Computed values

When a polar o-phase (Pca21) ZrO2 (111) film with 2 layers of metal ions and vacuum on both sides (polar axis: c, adsorbed H2O: 4 per face, cell area: 46 Å²) is calculated with r²SCAN+rVV10 (remark: not checked against measurements), the mean bond length of OH bound to 2 cations (at the polarization's positive face) is 2.21 Å, the mean Bader charge of OH bound to 2 cations (at the polarization's positive face) is -0.71 e, the mean bond length of OH bound to 3 cations (at the polarization's positive face) is 2.32 Å, the mean Bader charge of OH bound to 3 cations (at the polarization's positive face) is -0.71 e, the mean bond length of H2O bound to 1 cation (at the polarization's positive face) is 2.41 Å and the mean Bader charge of H2O bound to 1 cation (at the polarization's positive face) is -0.02 e. We ran r²SCAN+rVV10 on a polar o-phase (Pca21) Hf0.5Zr0.5O2 (111) film with 8 layers of metal ions and vacuum on both sides ([001] polar axis, Hf and Zr on alternating atomic planes, H2O adsorbed on both surfaces at 4 per 45 Å² each) (remark: not checked against measurements) and found that its mean bond length of OH bound to 2 cations (at the polarization's negative face) is 2.14 Å, its mean Bader charge of OH bound to 2 cations (at the polarization's negative face) is -0.69 e, its mean Bader charge of H2O bound to no cations (at the polarization's negative face) is 0.01 e, its mean bond length of H2O bound to 1 cation (at the polarization's negative face) is 2.27 Å and its mean Bader charge of H2O bound to 1 cation (at the polarization's negative face) is 0.01 e. When a free-standing rutile (P42/mnm) TiO2(101) slab with 6 cation layers (2×1 slab model with a 50 Å² cross section, 7 H2O added to each of its two faces) is calculated with r²SCAN+rVV10 (remark: not checked against measurements; some molecules are loosely bound and turn easily; sensitive to the arrangement of H), the mean bond length of OH bound to 2 cations (at the face with the lower vacuum level) is 2.00 Å, the mean Bader charge of OH bound to 2 cations (at the face with the lower vacuum level) is -0.61 e, the mean Bader charge of H2O bound to no cations (at the face with the lower vacuum level) is 0.01 e, the mean bond length of H2O bound to 1 cation (at the face with the lower vacuum level) is 2.14 Å and the mean Bader charge of H2O bound to 1 cation (at the face with the lower vacuum level) is 0.02 e. When a polar o-phase (Pca21) HfO2 (111) film with 4 layers of metal ions and vacuum on both sides (polar along c, each face carrying 4 H2O per 45 Å² cell, with 1 H⁺ fewer on the positive face and 1 more on the negative face) is calculated with r²SCAN+rVV10 (remark: not checked against measurements), the mean bond length of OH bound to 2 cations (at the polarization's positive face) is 2.17 Å, the mean Bader charge of OH bound to 2 cations (at the polarization's positive face) is -0.69 e, the mean bond length of H2O bound to 1 cation (at the polarization's positive face) is 2.28 Å and the mean Bader charge of H2O bound to 1 cation (at the polarization's positive face) is -0.01 e.